HgCd2Se2S (Cmc21); DFT-HSE06; E_f -0.60 eV atom⁻¹